Calculations on InGa2AlO6 in R3, rhombohedral (-0.5% biaxial strain in the (0001) plane) with PBE (remark: doubtful) yield a hole mass (harmonic mean over directions) of 1.619 m_e. Calculations on beta-Si3N4 in P6_3/m, hexagonal with PBEsol yield a hole mass (harmonic mean over directions) of 1.017 m_e.